| formula | space group | method | density of states within about 0.4 eV of the Fermi level [states/eV per atom] |
|---|---|---|---|
| tetragonal MgCdRh8Zn4Sn2 | I4/mmm | LDA | 0.376 |